compound; symmetry; system; method; remark; result
Heusler Co2FeSi; -; Ge_Si, 25% Ge-doped; LAK; doubtful; "electronic density of states near the Fermi level (within about 0.4 eV) 0.161 states/eV per atom; spin polarisation near the Fermi level 80.55 %"
C4HfNbTa2; Cmmm; -; PBEsol; -; electronic density of states near the Fermi level (within about 0.4 eV) 0.309 states/eV per atom